Task: estimate the r2SCAN+rVV10 result for the band of the Si-H stretch of SiH bonded to three Si (4 modes per cell) beside the reacting site before the step GeCl4(g) → GeCl3* + Cl* (at two bonded surface atoms (bare Si and bare Si)) on Si(110) covered with hydrogen except at the reacting site (computational cell 1.3 nm² in area).
Answer: ω_harm (lowest mode of the band) 2132 cm⁻¹, maximum harmonic wavenumber among the band's modes 2155 cm⁻¹, ν̃_harm (E ⊥ surface) 2145 cm⁻¹ and harmonic frequency for in-plane polarization 2140 cm⁻¹

Task: estimate the r2SCAN+rVV10 result for the band of the rock of CH3 bonded to Si (mixed with the antisymmetric Si-C stretch of CH3 bonded to Si; the 2nd highest in wavenumber of 3 such; 2 modes per cell) at the reacting site before the step SiMe3* → SiMe2* + Me* (earlier: SiMe3(NMe2) dissociates at its bond to NMe2) on Al(111) with no preadsorbed species (computational cell 1.1 nm² in area) (remark: such values missed their lab check in r2SCAN+rVV10).
Answer: ω_harm (lowest mode of the band) 723 cm⁻¹ and maximum harmonic wavenumber among the band's modes 728 cm⁻¹

Task: estimate the r2SCAN+rVV10 result for the band of the O-H stretch of weakly hydrogen-bonded OH bonded to Si (2 modes per cell) at the reacting site after the step O-SiMe3* + ZrCl4 → O-ZrCl3* + SiMe3Cl (earlier: SiMe3(NMe2) binds at O-H and loses NMe2 as HNMe2) on α-cristobalite SiO2(101) with 4.9 single silanols per nm² (1.6 nm² cell) (remark: such values missed their lab check in r2SCAN+rVV10; the product may have lower forms).
Answer: ω_harm (lowest mode of the band) 3777 cm⁻¹, maximum harmonic wavenumber among the band's modes 3787 cm⁻¹, ν̃_harm (E ⊥ surface) 3778 cm⁻¹ and harmonic frequency for in-plane polarization 3784 cm⁻¹

Q: What does r2SCAN+rVV10 give for the band of the antisymmetric Si-C stretch of CH3 bonded to Si (mixed with the rock of CH3 bonded to Si; 2 modes per cell) at the reacting site before the step SiMe3* → SiMe2* + Me* (earlier: SiMe3(NMe2) dissociates at its bond to NMe2) on Ir(111) with no preadsorbed species (computational cell 1.0 nm² in area) (remark: such values missed their lab check in r2SCAN+rVV10)?
A: The ω_harm (lowest mode of the band) is 656 cm⁻¹ and the maximum harmonic wavenumber among the band's modes is 676 cm⁻¹.

Task: estimate the r2SCAN+rVV10 result for the band of the in-plane vibration of H bonded to three Ru (the lower in wavenumber of 2 such; 3 modes per cell) at the reacting site before the step SiH2* → SiH* + H* (earlier: SiH4 dissociates at its bond to H, then the fragment gives H to the face) on Ru(0001) with no preadsorbed species (computational cell 1.0 nm² in area) (remark: such values missed their lab check in r2SCAN+rVV10; one H had left the Si atom beforehand, which the equation doesn't show).
Answer: ω_harm (lowest mode of the band) 691 cm⁻¹ and maximum harmonic wavenumber among the band's modes 697 cm⁻¹

Q: What does r2SCAN+rVV10 give for the band of the Ga-O stretch of O bonded to Ga and Si (mixed with the Si-O stretch of O bonded to Ga and Si; 2 modes per cell) at the reacting site after the step O-H* + O-SiH3* → (O)2SiH2* + H2 (earlier: SiH3(NiPr2) binds at O-H and loses NiPr2 as HNiPr2) on amorphous InGaZnO4 with 6.9 OH/nm² (computational cell 1.2 nm² in area) (remark: such values missed their lab check in r2SCAN+rVV10; one small patch, and a learned potential made the glass; the product may have lower forms)?
A: The ω_harm (lowest mode of the band) is 536 cm⁻¹, the maximum harmonic wavenumber among the band's modes is 562 cm⁻¹, the ν̃_harm (E ⊥ surface) is 549 cm⁻¹ and the harmonic frequency for in-plane polarization is 554 cm⁻¹.

Task: estimate the r2SCAN+rVV10 result for the band of the rock of CH3 bonded to N (mixed with the antisymmetric N-C stretch of CH3 bonded to N; the 3rd highest in wavenumber of 3 such; 6 modes per cell) at the reacting site after the step O-H* + Hf(NMe2)4 → O-Hf(NMe2)3* + HNMe2 on hydroxylated MgO(111), with 13.1 bridging OH per nm² (computational cell 0.9 nm² in area) (remark: such values missed their lab check in r2SCAN+rVV10; the product may have lower forms).
Answer: ω_harm (lowest mode of the band) 1071 cm⁻¹ and maximum harmonic wavenumber among the band's modes 1107 cm⁻¹

Task: estimate the r2SCAN+rVV10 result for the band of the rock of CH3 bonded to N (mixed with the antisymmetric N-C stretch of CH3 bonded to N; the lower in wavenumber of 2 such; 10 modes per cell) at the reacting site after the step N-H* + Hf(NMe2)4 → N-Hf(NMe2)3* + HNMe2 on β-Si3N4(0001) with 6.0 NH2 and 6.0 NH per nm² (1.5 nm² cell) (remark: such values missed their lab check in r2SCAN+rVV10; the product may have lower forms).
Answer: ω_harm (lowest mode of the band) 1068 cm⁻¹, maximum harmonic wavenumber among the band's modes 1156 cm⁻¹, ν̃_harm (E ⊥ surface) 1131 cm⁻¹ and harmonic frequency for in-plane polarization 1119 cm⁻¹

Task: estimate the r2SCAN+rVV10 result for the band of the antisymmetric C-H stretch of CH3 bonded to C (mixed with the C-H stretch of CH2 bonded to two C; 2 modes per cell) at the reacting site after the step O-H* + Si(nPr)Cl3 → O-Si(nPr)Cl2* + HCl on hydroxylated α-Al2O3(0001) slab bearing 15.3 bridging OH per square nanometer of surface (computational cell 1.4 nm² in area) (remark: such values missed their lab check in r2SCAN+rVV10; the product may have lower forms).
Answer: ω_harm (lowest mode of the band) 3055 cm⁻¹, maximum harmonic wavenumber among the band's modes 3063 cm⁻¹, ν̃_harm (E ⊥ surface) 3055 cm⁻¹ and harmonic frequency for in-plane polarization 3063 cm⁻¹

Q: What does r2SCAN+rVV10 give for the band of the umbrella of CH3 bonded to N (mixed with the antisymmetric deformation of CH3 bonded to Si; 2 modes per cell) at the reacting site after the step SiMe3(NMe2) → SiMe3* + NMe2* on Cu(110) with no preadsorbed species (computational cell 1.1 nm² in area) (remark: such values missed their lab check in r2SCAN+rVV10; the product may have lower forms)?
A: The ω_harm (lowest mode of the band) is 1403 cm⁻¹ and the maximum harmonic wavenumber among the band's modes is 1426 cm⁻¹.